Calculated properties

## V2Ni2Ga2Ge7 (space group Imm2), (011) facet, spin-unpolarized
r²SCAN results
remark: may be polar
surface energy: 1.41 J/m2

## MoNS (space group R-3m)
r2SCAN+rVV10 results
density: 5.83 g/cm³
energy above competing phases: 86 meV/atom
cohesive energy: 5.28 eV/atom

## Bi5GaF6 (space group R32)
r²SCAN results
net moment: 0.00 μB/atom

## MgHgAu4O8 (space group P2/c)
r²SCAN results
volume: 12.6 Å³/atom

## HfTi2Nb4Mo (space group R-3m), (01-18) facet
GGA-PBEsol results
work function: 4.54 eV

## Ba2MgIrO6 (space group Fm-3m)
r²SCAN results
bulk modulus: 134 GPa

## MnBe6C2N2 (space group R-3m)
r²SCAN results
largest atomic moment: 4.09 μB
magnetisation: 0.00 T
lead of parallel spins over the best other order: -123 meV per magnetic atom

## K4ZnBi2 (space group R-3m), temperature: 600, bands: hse06, carriers: holes, doping: 19
perturbation theory (r2SCAN) results
electronic permittivity, as AMSET was given it: 5.4

## LiCuSb (space group P-6m2)
r²SCAN results
volume: 18.0 Å³/atom

## CuSi2P3 (space group P31)
r2SCAN+rVV10, without spin-orbit coupling, averaged at 300 K, over all directions results
mean hole mass: 0.42 mₑ

## alpha-LiFe5O8
r²SCAN results
density: 4.81 g/cm³
energy above competing phases: -24 meV/atom
cohesive energy: 5.18 eV/atom
expt.: density = 4.75 g/cm³ (ordered structure, x-ray)

## BaAg8 (space group Cmmm), (010) surface
r²SCAN results
surface energy: 0.60 J/m2

## Ti3TlN (space group Pm-3m)
LDA results
energy of formation: -1.01 eV/atom

## CaTa3O6 (space group Immm)
r²SCAN results
energy of formation: -2.94 eV/atom

## Cu4Ge (space group I4/m)
isotropic Eliashberg theory in r2SCAN results
superconducting temperature by isotropic Eliashberg theory in r2SCAN, with any correction for spin-orbit coupling: 0.0 K

## TeS2O8 (space group C2/c)
r2SCAN+rVV10 results
energy above competing phases: 19 meV/atom

## AlSnF5 (space group P21/c)
r²SCAN results
shear modulus: 19 GPa
Young's modulus: 45 GPa

## BaGe2Sb2 (space group P42mc)
r²SCAN results
bulk modulus: 40 GPa

## Li2BeSnTe4 (space group I-42m)
r2SCAN+rVV10 with the gap of HSE06, with independent particles results
film's extinction coefficient k at 248 nm: 1.36
film's refractive index n at 248 nm: 2.88

## BeSiAs2 (space group P-42c)
DD-RSH-CAM with spin-orbit coupling results
computed band gap: 1.40 eV

## Mn2TiO6 (space group C2/m)
r²SCAN results
net moment: 0.00 μB/atom

## MgAl2SiN4 (space group Cmc21)
r2SCAN+rVV10 results
net moment: 0.00 μB/atom

## Na2InHf2N4F (space group R-3m)
HSE results
energy of formation: -1.40 eV/atom

## LiW2O4I2Br3 (space group P-1)
r2SCAN+rVV10 results
energy of formation: -1.47 eV/atom